Calculated properties

When the surface reaction CH₃C(N)NC(CH₂)CH₂O* + O* ⟶ CH₃C(N)NC(CH₂)CHO* + OH* on the Cu(111) slab is calculated with r2SCAN+rVV10//rev-vdW-DF2 (remark: not checked against measurements), the reaction energy with each species adsorbed separately is -0.20 eV. When N₂(ads) → 2 N(ads) on Ru(0001) with 11.8 preadsorbed O atoms per nm² (A = 1.02 nm²) is calculated with optB88-vdW//rev-vdW-DF2 (remark: not checked against measurements), the reaction energy with each species adsorbed separately is 0.83 eV. When the reaction SiI2OH* → SiIOH* + I* on Si-terminated tetragonal MoSi2(112) is calculated with RPBE//rev-vdW-DF2 (remark: not checked against measurements), the reaction energy with each species adsorbed separately is -0.42 eV. We ran HSE06-D3(BJ)//r2SCAN+rVV10 on the reaction Mo(CO)6 → MoC6O6(NH2)* (in which the surface's Si-N bond parts, with what it took from the surface in brackets) at a full inhibitor layer of trichloro(propyl)silane (bound by Si(nPr)Cl3 + H* → SiC3H7Cl2* + HCl; 2.6 per nm²), less one molecule per cell, on NH₂/NH-terminated amorphous Si₃N₄ (4.3 NH₂/nm², 4.3 NH/nm²) (supercell area of 1.16 nm²) (remark: not checked against measurements; its edge-sharing tetrahedra may be unusually reactive; one patch of a glass that a learned potential made; the slab has a lower form) and found that its reaction energy before product desorption, relative to the separated reactants is 0.24 eV. We ran optB88-vdW//r2SCAN+rVV10 on the reaction HfCp(NMe2)3 → C11H22HfN3* + H* (by C-H scission; HfCp(NMe2)3 = (cyclopentadienyl)tris(dimethylamido)hafnium) at a full inhibitor layer of acetylacetone (enol) (bound by Hacac → C5H7O2* + ½ H2; 2.7 per nm²) on clean W(110) (supercell area of 1.48 nm²) (remark: not checked against measurements; a product has no bond to the surface, and might desorb) and found that its reaction energy before product desorption, relative to the separated reactants is 0.30 eV. When the reaction Mo((CH3)3CN)2(N(CH3)2)2(NH2)* → Mo((CH3)3CN)2(N(CH3)2)2* + NH2* on Mo/N-terminated β-Mo2N(001) is calculated with r2SCAN+rVV10//rev-vdW-DF2 (remark: this method puts whole depositions too far uphill), the reaction energy with each species adsorbed separately is -1.16 eV. When the reaction Mo((CH3)3CN)2* → Mo((CH3)3CN)* + (CH3)3CN* on Si-terminated Mo3Si(110) is calculated with r2SCAN+rVV10//rev-vdW-DF2 (remark: this method puts whole depositions too far uphill), the reaction energy with each species adsorbed separately is 0.23 eV. When the decomposition of surface-bound AlHCl₂ to surface-bound AlCl₂ and hydrogen adatom on Ir(111) is calculated with RPBE//rev-vdW-DF2 (remark: this method puts whole depositions too far uphill; a bond is so stretched that an adsorbate may be little more than its pieces), the reaction energy with each species adsorbed separately is 0.09 eV. When the reaction C4H9S* → C4H8 + SH* at a full inhibitor layer of butanethiol (bound by BuSH + OH* → C4H9S* + H2O; 4.1 per nm²) on amorphous MoO₃ with 4.1 × 10¹⁴ OH/cm² (model of Mo native oxide) (supercell area of 1.46 nm²) is calculated with optB88-vdW//r2SCAN+rVV10 (remark: r2SCAN+rVV10 missed its lab check on layers' densities and losses; may be too low, as electrons probably enter the slab's coarsely sampled conduction band; one patch of a glass that a learned potential made), the reaction energy excluding product desorption is 0.95 eV, the overall reaction energy to the desorbed, non-interacting products is 1.79 eV and the energy required to desorb the gaseous product is 0.84 eV. When the reaction MoCl4* + Si* → MoCl3* + SiCl* on Mo(111) is calculated with RPBE//rev-vdW-DF2 (remark: this method puts whole depositions too far uphill), the reaction energy with each species adsorbed separately is -1.21 eV. When dissociation of adsorbed Rh(cyclo[CCHCHCHCH])(CH₂CHCHCH₂) into Rh(CH₂CHCHCH₂)* and cyclo[CCHCHCHCH]* on Rh(211) is calculated with r2SCAN+rVV10//rev-vdW-DF2 (remark: this method puts whole depositions too far uphill; the slab's lower magnetic state isn't used), the reaction energy with each species adsorbed separately is -0.20 eV. When the reaction O-H* + Si(nBu)(OH)3 → O-Si(nBu)(OH)2* + H2O (Si(nBu)(OH)3 = butyltrihydroxysilane) on amorphous SiO2 with 4.1 OH per nm² (1.45 nm² cell) is calculated with optB88-vdW//r2SCAN+rVV10 (remark: not checked against measurements; one patch of a glass that a learned potential made; the slab has a lower form), the reaction energy before product desorption, relative to the separated reactants is -1.63 eV, the reaction energy to the fully separated products, referenced to the separated reactants is -0.98 eV, the overall reaction energy, separated reactants to separated products (annealed surface) is -1.15 eV and the energy required to desorb the gaseous product is 0.65 eV. We ran r2SCAN+rVV10 on the reaction Si2H6(g) → SiH3* + SiH3* (dissociative adsorption; SiH3 goes to the C atom and SiH3 to the Si atom) at an atom of a step's edge and a top atom bonded to it (bare Si and bare C) on otherwise H-covered 4H-SiC(000-1) with bilayer steps (2.62 nm² cell) (remark: not checked against measurements; other bonds change too; the product isn't quite the equation's) and found that its ΔE_rxn from the separated reactants to the product is -1.49 eV. We ran HSE06-D3(BJ)//r2SCAN+rVV10 with a ωB97M-V cluster correction on the reaction Cl* + H* → HCl(g) (recombinative desorption) at the two atoms of one dimer (Si-Cl and Si-H) on 2×1-reconstructed Si(001), otherwise H-terminated (surface supercell of 2.36 nm²) (remark: not checked against measurements) and found that its energy change of reaction, final state = separated products is 3.12 eV. We ran HSE06-D3(BJ)//r2SCAN+rVV10 on the reaction BuPO3H2 → PC4H11O3(H)* (in which the surface's O-H bond parts, with what it took from the surface in brackets; BuPO3H2 = butylphosphonic acid) on a-WO₃ with 4.1 OH/nm² (W native oxide model) (supercell area of 1.46 nm²) (remark: not checked against measurements; one patch of a glass that a learned potential made) and found that its reaction energy before product desorption, relative to the separated reactants is -1.71 eV. When cleavage of iodine from surface-bound SiFI, with SiF and I both staying adsorbed, on CoSi₂(111) terminated by silicon is calculated with optB88-vdW//rev-vdW-DF2 (remark: not checked against measurements), the reaction energy with each species adsorbed separately is -0.18 eV. When N₂* → 2 N* on Si-terminated IrSi(011) (b < a < c setting) is calculated with RPBE//rev-vdW-DF2 (remark: not checked against measurements), the reaction energy with each species adsorbed separately is 2.19 eV. We ran r2SCAN+rVV10//rev-vdW-DF2 on the dissociation of SiF* into F* and Si* on Si-terminated C54 TiSi₂(111) (remark: not checked against measurements; the surface itself rearranges) and found that its reaction energy with each species adsorbed separately is 0.09 eV. When the reaction Ta(NH2)I* → Ta(NH2)* + I* on N-terminated ε-TaN(10-11) is calculated with optB88-vdW//rev-vdW-DF2 (remark: this method puts whole depositions too far uphill), the reaction energy with each species adsorbed separately is 0.01 eV. When the reaction N (adatom) + As (top layer) → N (top layer) + As (adatom) (an adatom's exchange into the top layer) on clean InAs(110) (1.57 nm² cell) is calculated with r2SCAN+rVV10 (remark: not checked against measurements), the reaction energy (ΔE_rxn) is 0.49 eV and the reaction energy to the product, at the best site found is 0.04 eV. We ran r2SCAN+rVV10 on the reaction O-[C3H9Si]* + Hf(NMe2)4 → O-Hf(NMe2)3* + [C3H9Si]NMe2 (Hf(NMe2)4 = tetrakis(dimethylamido)hafnium) at a full inhibitor layer of (diethylamino)trimethylsilane (bound by SiMe3(NEt2) + H* → SiC3H9* + C4H11N; 2.5 per nm²), less one molecule per cell, on amorphous HfO2 with 6.7 OH per nm² (1.19 nm² cell) (remark: not checked against measurements; one patch of a glass that a learned potential made; other bonds change too) and found that its reaction energy before product desorption, relative to the separated reactants is -1.42 eV and its reaction energy to the fully separated products, referenced to the separated reactants is -0.49 eV. When the reaction iPrOH → OiPr* + H* (by O-H scission, with the H going to the surface's N; iPrOH = isopropanol) on clean TiN(100) (supercell area of 1.16 nm²) is calculated with optB88-vdW//r2SCAN+rVV10 (remark: not checked against measurements; its electronic state is in doubt), the reaction energy before product desorption, relative to the separated reactants is -0.81 eV. When CH₂* dissociation to CH* + H* on Ni-terminated δ-Ni₂Si(100) (cell axes ordered b < a < c) is calculated with rev-vdW-DF2 (remark: not checked against measurements), the reaction energy with each species adsorbed separately is 0.26 eV. When the reaction [C2H3O2]* + HfCl4 → Cl* + [C2H3O2]HfCl3* at a full inhibitor layer of acetic acid (bound by AcOH + OH* → C2H3O2* + H2O; 5.7 per nm²) on OH-covered wurtzite CoO(0001) (5.7 bridging OH/nm²) as a model for the native oxide on Co (supercell area of 1.40 nm²) is calculated with rev-vdW-DF2//r2SCAN+rVV10 (remark: not checked against measurements; in the adsorbed product the ligand only bridges to the surface; this method nearly closes the oxide's gap), the reaction energy before product desorption, relative to the separated reactants is -1.16 eV.